Formula & Case & Theory & Closest bonding distance of adsorbate Si to surface W [Å] \\
\hline
SiH3(NEt2) adsorbed on bare W(110) & coverage 0.88 per nm², intact & rev-vdW-DF2 & 2.55 \\